Computed values

r²SCAN on r²SCAN+rVV10 geometries gives the reaction Si-C + CH3OH → Si-OCH3 + H-C of one molecule with one Si-C bond in amorphous SiC:H dielectric whose H atomic fraction is 42% (represented by Si40C44H60) (attack at Si in 4-fold C coordination, breaking a typical 1.89 Å bond to C, which has 2 H and 2 Si nearest neighbors and bond angles of 105°, 107° and 115° with that bond) (remark: barely checked against measurements; the glass is a bond-switching model; probably about 0.2 eV too low, to judge by coupled cluster on molecules; the highest of 2 saddles; a higher saddle may lie on the way) a transition-state energy (relative to the free gas and the empty glass) of 3.71 eV and an activation barrier (from the molecule's lowest state beside the bond) of 3.22 eV.

r²SCAN ΔSCF predicts that a Hf atom (bonded to 7 O at 2.03 to 2.57 Å; bonded to the added O; 2.9 Å into the monoclinic HfO2(010) from the electrode's outer plane) at interstitial O (1.9 Å into the monoclinic HfO2(010) from the electrode's outer plane) in a stack of Pt(111)/monoclinic HfO2(010)/Pt(111) stack (remark: atoms' shifts narrowly missed their lab check; one small model of the interface; the shift's zero is unsure by a few tenths of an eV; the frozen core made Hf's shifts 21% too large in test molecules) has a core-level Hf 4f binding-energy shift (relative to the mean line 3 to 5.5 Å from the metal in the monoclinic HfO2(010) without the defect) of -0.50 eV.

ωB97M-V/C-PCM//B3LYP-D4 predicts that the aqueous cleavage of the Ge-H bond of GeH2(GeH3)-H (a cluster model of germanium) by NH2O⁻ (3 further explicit waters, etchant at 1 mol/L, associative path) (remark: this method missed its lab check; ωB97M-V's barriers for Ge and SiGe are far above those from measured etch rates) has a Gibbs energy barrier at 25 °C (largest rise from the reactants or any minimum reached first) of 123.0 kJ/mol and a log10 of the Eyring rate per bond in s⁻¹ (25 °C, 1 mol/L of etchant) of -8.8.

ωB97M-V//ωB97X-D3(BJ) gives Si(CH3)3(OCH3) + Al(CH3)3 → Si(CH3)4 + Al(CH3O)(CH3)2 (gas-phase ligand exchange) (remark: not checked against measurements) a reaction enthalpy at 298 K of -36.6 kJ/mol, a Gibbs energy of reaction at 100 °C and 1 bar of -30.3 kJ/mol, a Gibbs energy of reaction at 200 °C and 1 bar of -29.2 kJ/mol, a Gibbs energy of reaction at 300 °C and 1 bar of -28.1 kJ/mol and a Gibbs energy of reaction at 400 °C and 1 bar of -27.0 kJ/mol.

hybrid DFT (HSE06) gives the Ti_Mg–B_Mg pair in rock-salt MgO (charge +2, spin 1/2, about C1 symmetry, nucleus: Mg with 6 O at 2.07 to 2.24 Å, 2.94 Å from the atom with the most spin) (remark: the isotropic part lacks core polarization) a principal ²⁵Mg hyperfine value (smallest in size) of -0.39 MHz, a principal ²⁵Mg hyperfine value (middle in size) of -0.40 MHz and a principal ²⁵Mg hyperfine value (largest in size) of -0.91 MHz.

r²SCAN on r²SCAN+rVV10 geometries predicts that a free-standing (111) slab of polar orthorhombic (Pca21) HfO2 with 8 cation layers (polar axis [001], F-substituted surfaces, 4 O per 45 Å² on each face exchanged for 2 F apiece) (remark: not checked against measurements; includes the effect of the field from its faces' net charge) has an energy relative to the bulk monoclinic (P21/c) phase and free HF and H2O at 0 K of -117.1 meV per cation.

HISS gives an O vacancy capturing one H in amorphous In-La-O (In:La = 5:1) (site average, E_F at the conduction-band edge, referenced to ½O2 and ½H2) (remark: a learned potential made the glass; not checked against measurements; some of its traps are shallow in r2SCAN, and may ionise in a larger cell) a formation energy (charge -1) of 4.62 eV.

r²SCAN+rVV10 gives the band of the Si-O stretch of O bonded to three La and Si (mixed with the symmetric N-C stretch of CH3 bonded to N; the higher in wavenumber of 2 such; one mode per cell) at the reacting site after the step SiMe3(NMe2) → SiMe3* + NMe2* on clean (0001) facet of hexagonal La2O3 (slab model with a cell area of 1.2 nm²) (remark: such values missed their lab check in r2SCAN+rVV10; the product may have lower forms) a harmonic wavenumber of 896 cm-1 and a harmonic wavenumber with D in place of H of 871 cm-1.

RPBE ΔSCF on r²SCAN+rVV10 geometries predicts that a surface Pt atom (bonded to 9 Pt, and to N of the adsorbate; 0.2 Å above the adsorbate-free surface's top heavy atom) beside reacted NF3 (split into FN (on Pt) and 2 × F (on Pt)) on pristine platinum (111) substrate (surface coverage 0.94 nm⁻²) (remark: its lab check passed, but had no case like this; other products may be lower) has a core-level Pt 4f7/2 binding energy (from the Fermi level, calibrated to one measured line) of 72.43 eV and a core-level Pt 4f7/2 binding-energy shift (relative to the substrate's own line) of 1.36 eV.

DFT (r2SCAN) gives an In atom (bonded to 6 O; 3.86 Å from the defect) at an O vacancy (charge 0; the missing O was bonded to 3 In and 1 Zn; nearest metals Zn at 1.6 Å, In at 2.0 Å, In at 2.0 Å, In at 2.9 Å and In at 3.1 Å) in amorphous In-Zn-O with In:Zn = 1:1 (remark: not checked against measurements; a learned potential made the glass; with the core hole its sign may differ) an initial-state In 1s binding-energy shift (relative to its element's mean in the defect-free film) of 0.10 eV and an initial-state In 1s binding-energy shift (relative to the same atom without the defect) of -0.04 eV.

DFT (r2SCAN) predicts that phosphorus substituting for silicon at the Σ3 (111)[1-10] symmetric tilt grain boundary in fluorite NiSi2 (one solute per 0.88 nm² of boundary area) (remark: not checked against measurements) has a segregation energy from a substitutional site in bulk NiSi2 (negative if bound) (most stable site) of -0.95 eV.

rev-vdW-DF2//r²SCAN+rVV10 predicts that the ligand transfer F* + AlCl(CH3)2 → CH3* + AlFCl(CH3), which hands CH3 to a top Sc atom (originally bonded to 5 F; already with 1 CH3 in place of as many F) on ScF3(100) at its fivefold site (1.62 nm² cell) (remark: r2SCAN+rVV10 missed its lab check on barriers; a higher saddle may lie on the way; a lower path may exist; other bonds change too; the product has a lower form) has an overall barrier (largest rise from any state to a later one, desorption included) of 3.63 eV.

HISS predicts that the Vac_C–N_C pair in 4H-SiC (P6_3mc) (hexagonal and quasi-cubic C sites, net spin 0 μB at charge +1 and 1 μB at charge 0, metastable configuration at charge +1) has a mass-weighted displacement ΔQ between the charge states (+1/0) of 1.65 amu^½ Å and a largest displacement of an atom between the charge states (+1/0) of 0.22 Å.

RPBE predicts that Si substituting for Al at the coincidence interface of IrAl(110) with Ta-terminated WC-type TaN(0001) (one solute atom per 1.14 nm², matched at 9:16 surface cells, rotated by 5.9°, TaN strained by -0.4% and -4.2%) (remark: not checked against measurements; an idealized interface, with no sites tried inside the TaN) has a segregation energy from a substitutional site in bulk IrAl (negative if bound) (most stable site) of -0.92 eV.

DFT (r2SCAN) gives an O atom (bonded to 3 In; 3.86 Å from the defect) at interstitial H (charge +1; as a hydroxyl; nearest metals Zn at 2.4 Å, Zn at 2.5 Å, Zn at 2.7 Å, In at 2.8 Å and Zn at 3.0 Å) in amorphous In-Zn-O with In:Zn = 1:3 (remark: not checked against measurements; a learned potential made the glass; without the cell's charged background, about 0.2 eV higher per unit of positive charge; with the core hole its sign may differ) an initial-state O 1s binding-energy shift (relative to its element's mean in the defect-free film) of -0.02 eV and an initial-state O 1s binding-energy shift (relative to the same atom without the defect) of 0.29 eV.

hybrid DFT (HSE06) predicts that H_i near the Si3N4/Al0.25Ga0.75N interfaces (polar faces of Al0.25Ga0.75N) (in amorphous Si3N4, 0.1 Å from interface 2 with N-face Al0.25Ga0.75N(000-1), bonded to 1 N in charge state +1 and to 1 Si in charge state -1) (remark: one site in one model; a metastable level; includes a wider rearrangement of the stack; the H stays a proton, with its electrons on the stack's own atoms; its depth differs with its charge; this method missed its lab check) has a transition level above valence band of Al0.25Ga0.75N (0/-1) of 1.86 eV, a transition level below conduction band of Al0.25Ga0.75N (0/-1) of 1.86 eV, a transition level above valence band of amorphous Si3N4 (0/-1) of 1.36 eV and a transition level below conduction band of amorphous Si3N4 (0/-1) of 3.08 eV.

DFT (LDA) predicts that ZrO2 in the polar orthorhombic Pca2_1 phase ((101) thin film, 0% biaxial misfit strain, collective polarization reversal passing through the tetragonal structure) (remark: the same calculation in r2SCAN+rVV10 missed its lab check; real films switch at far lower fields) has an intrinsic coercive field from the path's steepest slope (forward) of 11.4 MV/cm and an intrinsic coercive field from the path's steepest slope (backward) of 11.3 MV/cm.

r²SCAN on PBEsol geometries predicts that randomly placed interstitial F atoms in Al3Zr (I4/mmm) (Strukturbericht D023, 5.8 defects/100 lattice sites) has a density of states at the Fermi level of 0.27 states/(eV atom).

DFT-PBEsol predicts that Ta at the Σ5 (001) twist grain boundary in fcc Cu (one solute atom per 0.64 nm²) (remark: only its sign in r2SCAN was checked against measurements) has a Rice-Wang change in the work of separation per solute atom (negative if embrittling) (solute left where the cleavage finds it) of 1.29 eV.

r²SCAN ΔSCF predicts that the O atom (of those within 4 Å) whose 1s level changes most at an O vacancy (charge +2) in amorphous In-Ga oxide (In:Ga = 1:5) (remark: not checked against measurements; a learned potential made the glass; some sites aren't minima in HSE06; most sites include a lasting rearrangement of the glass) has a scatter (1σ) of the core-level O 1s binding-energy shift (over 38 sites) of 0.63 eV.

DFT-PBEsol gives intergranular diffusion of carbon along the Σ5(210)[001] symmetrical tilt boundary of bcc tungsten (remark: the same calculation in r2SCAN missed its lab check) a migration barrier of the interstitial C (along [1-20]) of 2.04 eV.

hybrid DFT (HSE06) predicts that the point defect Mn_Al in w-AlN (charge 0, spin 2, about C3v symmetry, nucleus: Al with 4 N at 1.89 to 1.90 Å, 3.06 Å from the atom with the most spin, mean of 3 alike) (remark: the isotropic part lacks core polarization) has a principal ²⁷Al hyperfine value (smallest in size) of 0.90 MHz, a principal ²⁷Al hyperfine value (middle in size) of 0.96 MHz and a principal ²⁷Al hyperfine value (largest in size) of 3.01 MHz.

PBEsol on HSE06 geometries predicts that the point defect P_Si in zircon-type ZrSiO4 (charge 0, spin 1/2, about Cs symmetry, nucleus: Si with 4 O at 1.61 to 1.63 Å, 3.67 Å from the atom with the most spin, mean of 2 alike) (remark: this charge is never the stable one; not a gapped ground state in this method; the isotropic part lacks core polarization) has an isotropic ²⁹Si hyperfine coupling a of -0.26 MHz and an axial ²⁹Si hyperfine coupling b (A∥ = a + 2b) of -0.53 MHz.

r²SCAN with HSE06 band edges gives the point defect Li_Zr in HfZrO4 (P-1) (alloy with ordered site occupancies, growth conditions best suited to forming the defect, μ_Li − μ_Li(elemental) = -2.77 eV, μ_Zr − μ_Zr(elemental) = -9.04 eV) (remark: an unsure finite-size correction; not checked against measurements) a formation energy with Fermi level at valence band top (charge -3) of 9.14 eV and a formation energy with Fermi level in mid gap of 1.08 eV.